Computed values

transition-state theory on optB88-vdW//r2SCAN+rVV10 predicts that the reaction Hf(MeCp)2Me(OMe) → Hf(MeCp)2(OMe)* + Me* (opening one of the surface's Si-N bonds; Hf(MeCp)2Me(OMe) = methoxo(methyl)bis(methylcyclopentadienyl)hafnium) on amorphous Si3N4 with 4.3 F and 4.3 NH per nm² (1.16 nm² cell, gas at 10 Pa) (remark: r2SCAN+rVV10 missed its lab check on sticking probabilities; its edge-sharing tetrahedra may be unusually reactive; one patch of a glass that a learned potential made; the product can fall back, so it assumes a further step that takes 1 s; the saddle may be that of another motion; the slab has a lower form; with estimated vibrations) has a log10 of the net rate per site in s⁻¹, ignoring competing reactions (150 °C) of -5.9, a log10 of the net rate per site in s⁻¹, ignoring competing reactions (250 °C) of -5.7, a log10 of the net rate per site in s⁻¹, ignoring competing reactions (350 °C) of -6.1 and a log10 of the net rate per site in s⁻¹, ignoring competing reactions (450 °C) of -7.5. optB88-vdW//r2SCAN+rVV10 predicts that the reaction C2H3O2* + HCl → AcOH + Cl* at a full inhibitor layer of acetic acid (bound by AcOH + OH* → C2H3O2* + H2O; 0.7 per nm²) on methylated amorphous SiO2 with 2.8 × 10¹⁴ Si-CH3/cm² and 1.4 × 10¹⁴ OH/cm² (SiOCH model) (supercell area of 1.45 nm²) (remark: r2SCAN+rVV10 missed its lab check on layers' densities and losses; a higher saddle may lie on the way; one patch of a glass that a learned potential made; the saddle covers only part of the step; the slab may have a lower form) has an activation barrier (from the adsorbed state) of 0.67 eV and a transition-state energy (relative to the separated reactants) of 0.25 eV. rev-vdW-DF2//r2SCAN+rVV10 predicts that tricarbonyl(trimethylenemethane)ruthenium adsorbed on a full inhibitor layer of 2,2,6,6-tetramethyl-3,5-heptanedione (enol) (bound by Hthd → C11H19O2* + ½ H2; 1.7 per nm²), less one molecule per cell, on TiN (100), bare (supercell area of 1.78 nm²) (remark: not checked against measurements; its electronic state is in doubt) has a molecular adsorption energy (negative if bound) of -0.98 eV. rev-vdW-DF2//r2SCAN+rVV10 gives the reaction Ru(EtCp)2 → C14H17Ru* + H* (by C-H scission; Ru(EtCp)2 = bis(ethylcyclopentadienyl)ruthenium) at a full inhibitor layer of butyl(dimethylamino)dimethylsilane (bound by SiMe2(nBu)(NMe2) → SiC8H20N* + ½ H2; 1.3 per nm²) on bare Cu(111) (1.48 nm² cell) (remark: not checked against measurements; an unconfirmed saddle) a transition-state energy (relative to the separated reactants) of 1.19 eV, an activation barrier (from the adsorbed state) of 1.96 eV and a shift of the transition-state energy by the inhibitor (inhibited less uninhibited surface, each at its best site) of 0.85 eV. ωB97M-V//r2SCAN+rVV10 predicts that the reaction Ru(tmm)(CO)3 → Ru(tmm)(CO)2* + CO (Ru(tmm)(CO)3 = tricarbonyl(trimethylenemethane)ruthenium) on OH/H-terminated Si(100)-(2×1) (one of each per dimer, all OH on the same side of the dimer row) (supercell area of 1.18 nm²) (remark: not checked against measurements) has a reaction energy (from the separated reactants to the adsorbed products) of 0.52 eV, a reaction energy (from the separated reactants to the separated products) of 0.72 eV and a desorption energy of the gaseous product of 0.19 eV. transition-state theory on r2SCAN+rVV10 predicts that the reaction O-[C3H9Si]* + Hf(OiPr)4 → O-Hf(OiPr)3* + [C3H9Si]OiPr (Hf(OiPr)4 = tetraisopropoxohafnium) at a full inhibitor layer of (dimethylamino)trimethylsilane (bound by SiMe3(NMe2) + H* → SiC3H9* + C2H7N; 2.5 per nm²), less one molecule per cell, on amorphous HfO2 with 6.7 OH/nm² (1.19 nm² slab cell, gas phase at 10 Pa) (remark: not checked against measurements; an upper limit; one patch of a glass that a learned potential made; with estimated vibrations) has a log10 of the net rate per site in s⁻¹, ignoring competing reactions (150 °C) of 4.1, a log10 of the net rate per site in s⁻¹, ignoring competing reactions (250 °C) of 4.1 and a log10 of the net rate per site in s⁻¹, ignoring competing reactions (350 °C) of 4.0. transition-state theory on rev-vdW-DF2//r2SCAN+rVV10 gives the reaction Hf(NMe2)4 → Hf(NMe2)3* + NMe2* (Hf(NMe2)4 = tetrakis(dimethylamido)hafnium) at a full inhibitor layer of aniline (bound by aniline → C6H6N* + H*; 3.6 per nm²), less one molecule per cell, on adsorbate-free (111) surface of CoSi2 whose outermost trilayer is Si-Co-Si (1.10 nm² slab cell, gas phase at 10 Pa) (remark: not checked against measurements; from a constrained structure, not a true saddle; the product can fall back, so it assumes a further step that takes 1 s; with estimated vibrations) a log10 of the net rate per site in s⁻¹, ignoring competing reactions (150 °C) of -41.5, a log10 of the net rate per site in s⁻¹, ignoring competing reactions (250 °C) of -37.6 and a log10 of the net rate per site in s⁻¹, ignoring competing reactions (350 °C) of -35.0. transition-state theory on r2SCAN+rVV10 predicts that the reaction Ru(C5H5)(CO)2* + H2 → RuH(C5H5)(CO)2* + H* (with that H on an atom that held the fragment) on a-TiO2 with 4.1 OH nm⁻², bearing O-Ru(C5H5)(CO)2* from O-H* + CpRu(CO)2Et → O-Ru(C5H5)(CO)2* + C2H6 (1.46 nm² slab cell, gas phase at 10 Pa) (remark: not checked against measurements; one patch of a glass that a learned potential made) has a Arrhenius activation energy of the reaction from the adsorbed state (250 °C) of 1.30 eV, a log10 of the prefactor of the reaction from the adsorbed state in s⁻¹ (250 °C) of 11.7, a log10 of the rate constant of the reaction from the adsorbed state in s⁻¹ (250 °C) of -0.8 and a log10 of the forward rate per site in s⁻¹, ignoring the reverse reaction (250 °C) of -8.8. optB88-vdW//r2SCAN+rVV10 gives H2 adsorbed on AlN(0001), with NH2 on three in four of the top Al atoms and NH3 on the rest, carrying the product of Ru(dmbd)(CO)3 → Ru(dmbd)(CO)2* + CO (1.00 nm² cell) (remark: not checked against measurements; the polar slab has an unscreened field; the precursor's own reaction is doubtful) a molecular adsorption energy (negative if bound) of -0.12 eV. optB88-vdW//r2SCAN+rVV10 predicts that the reaction Hf(NMe2)4 → Hf(NMe2)3* + NMe2* (Hf(NMe2)4 = tetrakis(dimethylamido)hafnium) at a full inhibitor layer of butanethiol (bound by BuSH → C4H9S* + ½ H2; 6.1 per nm²), less one molecule per cell, on clean W(110) surface (supercell area of 1.48 nm²) (remark: not checked against measurements; from a constrained structure, not a true saddle; the reference layer relaxed to a lower form) has a transition-state energy (relative to the separated reactants) of 4.56 eV, an activation barrier (from the adsorbed state) of 5.43 eV and a shift of the transition-state energy by the inhibitor (inhibited less uninhibited surface, each at its best site) of 7.52 eV. transition-state theory on optB88-vdW//r2SCAN+rVV10 gives the reaction [C6H6N]* + Hf(NMe2)4 → NMe2* + [C6H6N]Hf(NMe2)3* (Hf(NMe2)4 = tetrakis(dimethylamido)hafnium) at a full inhibitor layer of aniline (bound by aniline → C6H6N* + ½ H2; 3.9 per nm²), less one molecule per cell, on clean distorted cubic-phase TaN(100) (1.54 nm² slab cell, gas phase at 10 Pa) (remark: not checked against measurements; an upper limit; from a constrained structure, not a true saddle; its electronic state is in doubt; the ideal slab's distortion is peculiar to this cell; the true top may be higher; with estimated vibrations) a log10 of the rate constant of the reaction from the adsorbed state in s⁻¹ (250 °C) of -21.3. r2SCAN+rVV10 predicts that MoCl5 adsorbed on a full inhibitor layer of octylphosphonic acid (bound by OctPO3H2 → OctPO3H2*; 4.5 per nm²) on amorphous Al2O3 with 7.2 OH/nm² (supercell area of 1.11 nm²) (remark: one patch of a glass that a learned potential made; the reference layer relaxed to a lower form; the slab has a lower form) has a shortest distance from the molecule's Mo to an inhibitor's H of 2.92 Å, a height of the precursor's Mo above the undisturbed layer's top heavy atom of 0.5 Å and a net Bader charge of the adsorbed molecule of -0.01 e. transition-state theory on optB88-vdW//r2SCAN+rVV10 (no better than guessing on published processes) predicts that the initial uptake of (1-ethyl-1,4-cyclohexadiene)(ethylbenzene)ruthenium with no inhibitor on bare Ru(0001) versus 4H-SiC(0001), with one H on each top Si atom (p_precursor = 10 Pa) (remark: r2SCAN+rVV10 missed its lab check on sticking probabilities; first steps on ideal surfaces, not a film's selectivity; this approach missed its lab check on selectivity; uptake on H-terminated SiC may be too low; uptake on Ru(0001) may be too high) has a log10 of the uptake rate on Ru(0001) over that on H-terminated SiC (150 °C) of 13.7, a log10 of the uptake rate on Ru(0001) over that on H-terminated SiC (250 °C) of 11.9 and a log10 of the uptake rate on Ru(0001) over that on H-terminated SiC (350 °C) of 10.6. transition-state theory on HSE06-D3(BJ)//r2SCAN+rVV10 gives the reaction Si3H8 → SiH2(SiH3)* + SiH3* on bare Ge(100), with buckled dimers (p(2×2)) (1.28 nm² cell, gas at 10 Pa) (remark: r2SCAN+rVV10 missed its lab check on sticking probabilities; a lower path may exist; with estimated vibrations) a log10 of the net rate per site in s⁻¹, ignoring competing reactions (150 °C) of -1.6, a log10 of the net rate per site in s⁻¹, ignoring competing reactions (250 °C) of -1.5, a log10 of the net rate per site in s⁻¹, ignoring competing reactions (350 °C) of -1.4 and a log10 of the net rate per site in s⁻¹, ignoring competing reactions (450 °C) of -1.3. rev-vdW-DF2//r2SCAN+rVV10 predicts that the reaction MoO2Cl2 → MoO2Cl* + Cl* at a full inhibitor layer of CF3C2H4SH (bound by CF3C2H4SH → C3H4SF3* + ½ H2; 5.9 per nm²) on clean Mo(110) surface (supercell area of 1.54 nm²) (remark: not checked against measurements; the inhibitors move aside, over an unknown barrier) has a reaction energy (from the separated reactants to the adsorbed products) of -1.88 eV. r2SCAN+rVV10 gives H2O adsorbed on a full inhibitor layer of acetic acid (bound by AcOH + OH* → C2H3O2* + H2O; 3.8 per nm²) on disordered RuO2 layer on Ru(0001), with 3.8 OH per nm² (a model of ruthenium's native oxide) (1.57 nm² cell) (remark: one patch of a glass that a learned potential made) a shortest distance from the molecule's O to the surface's Ru of 2.10 Å, a shortest distance from the molecule's H to the surface's O of 1.63 Å, an elongation of the molecule's most stretched O-H bond on adsorption of 4 % and a net Bader charge of the adsorbed molecule of 0.13 e.